## P21/c ZrO$_{2}$ with 12.5% of the cations replaced by Nd, charge-balanced by O vacancies at 3.12% site concentration, fully relaxed, single Zr$_{28}$Nd$_{4}$O$_{62}$ SQS
DFT-LDA results
mean static k value at fixed strain: 19.6
ε$_{min}$^S (static, smallest principal value): 16.8
intermediate principal component of the static permittivity tensor (clamped): 20.2
highest principal static relative permittivity at constant strain: 21.9

## V_O + N near the interface of a-SiO$_{2}$ on a-InGaZnO$_{4}$ (model 2), at a depth of 1.7 Å in amorphous SiO$_{2}$ from interface 1
TASK results
remark: one site in one model; one charge is only metastable; includes a wider rearrangement of the stack; the same calculation in HSE06 missed its lab check
+3/+2 CTL referenced to the VBM of amorphous InGaZnO$_{4}$: -1.18 eV

## clean (010) facet of β-Ga$_{2}$O$_{3}$, ligand transfer O* + Hacac → O-H* + acac*, which hands acac to a top Ga atom (originally bonded to 3 O), 1.37 nm^2 surface supercell
r2SCAN+rVV10 results
remark: the surface is metastable, as it has a lower form
zero-point correction to the adsorption energy before reaction: 0.07 eV
zero-point energy correction to the reaction energy, from separated reactants to product: 0.08 eV

## amorphous SiO$_{2}$ with 4.1×10¹⁴ OH/cm², reaction C8H11O2Si* + H* → C6H6 + C2H6O2Si* at a full inhibitor layer of trimethoxy(phenyl)silane (bound by SiPh(OMe)3 + H* → SiC8H11O2* + CH4O; 2.1 per nm²), simulation cell cross-section 1.45 nm²
transition-state theory on rev-vdW-DF2//r2SCAN+rVV10 results
remark: r2SCAN+rVV10 missed its lab check on layers' densities and losses; one patch of a glass that a learned potential made; the slab has a lower form
lg(r$_{net}$ / s⁻¹) per site, competing pathways excluded, T = 150 °C: -7.3
lg(r$_{net}$ / s⁻¹) per site, competing pathways excluded, T = 250 °C: -3.5
lg(r$_{net}$ / s⁻¹) per site, competing pathways excluded, T = 350 °C: -1.0
lg(r$_{net}$ / s⁻¹) per site, competing pathways excluded, T = 450 °C: 0.9

## clean Pt(111), ordered monolayer of the thiol C4H10S (R-SH → RS* + ½ H2, R = butyl)
optB88-vdW on rev-vdW-DF2 geometries results
remark: not checked against measurements; a small difference, which magnifies errors
energy change per molecule added on taking the packing density from 3.75 to 4.28 per nm² (negative if energy is released): -1.4 eV
energy change per molecule added on taking the packing density from 4.28 to 5.00 per nm² (negative if energy is released): -1.5 eV

## cubic NiSi$_{2}$ (Fm$\bar{3}$m), mode I cleavage on (111), CaF2-type, interlayer spacing 1.55 Å at the cut, Si termination on both faces
PBEsol on rescaled r2SCAN geometries results
remark: not checked against measurements
relaxed cleavage energy (sum over both faces, 1×1 cell): 2.48 J/m^2
unrelaxed cleavage energy (total for both faces): 2.59 J/m^2
ideal cleavage strength (rigid separation, estimated at the opening where the r2SCAN stress peaks): 23.2 GPa

## rhombohedral BaTiO$_{3}$, substitutional arsenic impurity at the titanium site, using elemental reference phases for the atomic chemical potentials
r2SCAN with HSE06 band edges results
remark: not checked against measurements
formation energy for E$_{F}$ in the middle of the band gap: 6.41 eV
ground-state defect charge for E$_{F}$ − E$_{V}$ = E$_{g}$/2: 1 e

## a-InGaZnO (In:Ga:Zn = 1:3:2), In atom (bonded to 5 O and 1 H; to 6 O without the defect; 2.00 Å from the defect) at an O vacancy holding two H (charge +2; as one H on metal and a hydroxyl; the missing O was bonded to 2 In and 1 Ga; nearest metals Ga at 1.9 Å, In at 2.1 Å, In at 2.2 Å, Ga at 3.2 Å and Ga at 3.2 Å)
DFT (r2SCAN) results
remark: such values missed their lab check, which had only other elements; a learned potential made the glass; the sign means little, as η is near 1
¹¹⁵In NMR quadrupolar coupling parameter C_Q: -178 MHz
EFG asymmetry parameter η: 0.99